{"compound": "orthorhombic Ta2Mo4B3C", "space_group": "Amm2", "method": "DFT-PBEsol", "remark": "doubtful: the cell and its end members may not have kept one structure", "mixing energy relative to TaMo2B2 and TaMo2C2 in the P4/mbm structure [meV per atom]": 36.27}